Simulation summary

r²SCAN predicts that ZnBr3Cl (space group C2/c) has an ε_∞ (r2SCAN) of 4.34.